First-principles data

r²SCAN run on V2MoAl (P42/mmc) finished: unit cell dimension a = 4.791 Å, unit-cell parameter c = 4.945 Å
r²SCAN run on AlMoTi2 (P4/mmm) finished: unit cell dimension a = 3.248 Å, unit-cell parameter c = 6.084 Å, crystallographic density D_x = 5.658 g cm⁻³, mean distance to the closest neighbouring atom = 2.730 Å, smallest interatomic separation = 2.704 Å
r²SCAN run on Zn2CuTa (P4mm), In_Zn defect (next to 4 Ta and 8 Zn), 1/16 substitution finished: unit cell dimension a = 2.838 Å, unit-cell parameter c = 7.182 Å, average distance from the impurity site to the 12 nearest atoms = 2.850 Å, lattice volume change on a per-atom basis = 1.897 %
HSE run on Pb2SSe (P4/nmm) finished: unit cell dimension a = 4.293 Å, unit-cell parameter c = 12.16 Å, crystallographic density D_x = 7.784 g cm⁻³, mean distance to the closest neighbouring atom = 2.987 Å, smallest interatomic separation = 2.954 Å
r²SCAN run on Ni2HfSi2 (I4/mmm), Pd_Si defect, dopant: Pd, 25% finished: unit cell dimension a = 3.724 Å, unit-cell parameter c = 10.01 Å, average distance from the impurity site to the 5 nearest atoms = 2.444 Å, lattice volume change on a per-atom basis = 4.022 %
r²SCAN run on Pt3W (P63/mmc) finished: unit cell dimension a = 5.528 Å, unit-cell parameter c = 4.618 Å
r²SCAN run on Cu2GeSe3 (P31m), Al_Ge defect, 1/6 substitution finished: unit cell dimension a = 6.802 Å, unit-cell parameter c = 6.491 Å, average distance from the impurity site to the 4 nearest atoms = 2.437 Å, lattice volume change on a per-atom basis = -0.595 %
r²SCAN run on Cu2Ca2Sr (P4/mbm), Hf_Sr defect, 1/6 substitution finished: unit cell dimension a = 7.720 Å, unit-cell parameter c = 4.503 Å, average distance from the impurity site to the 4 nearest atoms = 2.819 Å, lattice volume change on a per-atom basis = -4.013 %